DFT (PBEsol) gives Ta3CN2 (No. 25) (uniaxially strained by -0.8% along [100]) a longest N bond length in the first coordination shell of 2.173 Å and an average transverse strain of 0.165 %. DFT (PBE) predicts that MoWN2 (No. 44) (uniaxially strained by -2.4% along [010]) has a longest N bond length in the first coordination shell of 2.231 Å and an average transverse strain of 0.745 %. DFT (PBE) gives InSc3N4 (No. 12) (uniaxially strained by -1.5% along [001]) a longest N bond length in the first coordination shell of 2.354 Å and an average transverse strain of 0.305 %. DFT (PBE) predicts that Ti4CN3 (No. 65) has a longest N bond length in the first coordination shell of 2.160 Å. DFT (PBE) predicts that Mg7SiN6 (No. 72) (+1.6% (001) biaxial strain) has a longest N bond length in the first coordination shell of 2.261 Å and an ε_⊥ (normal to the (001) plane) of -1.480 %. DFT (PBEsol) gives Ga3In3NAs5 (No. 6) (uniaxially strained by -1.6% along [001]) a longest N bond length in the first coordination shell of 2.299 Å and an average transverse strain of 0.365 %. DFT (PBE) predicts that Ge3Si3N8 (Cc) (+2% biaxial strain in the (100) plane) has a longest N bond length in the first coordination shell of 1.902 Å and an ε_⊥ (normal to the (100) plane) of -1.280 %. rev-vdW-DF2 predicts that Ga2B2N3As (No. 25) (pressure: 4 GPa) has a longest N bond length in the first coordination shell of 1.791 Å and a relative volume change of -9.496 %. DFT (PBEsol) gives InGaAl2N4 (Pm) (+0.75% uniaxial strain along [100]) a longest N bond length in the first coordination shell of 2.159 Å and an average transverse strain of -0.167 %. DFT (PBEsol) gives TiZr3HfN5 (No. 8) (uniaxially strained by -1.2% along [001]) a longest N bond length in the first coordination shell of 2.324 Å and an average transverse strain of 0.365 %. r2SCAN+rVV10 gives AlB3N4 (No. 44) (pressure: 4 GPa) a longest N bond length in the first coordination shell of 1.561 Å and a relative volume change of -7.904 %. DFT-LDA predicts that AlB5N6 (Cm) (at 16 GPa) has a longest N bond length in the first coordination shell of 1.793 Å and a relative volume change of -4.141 %.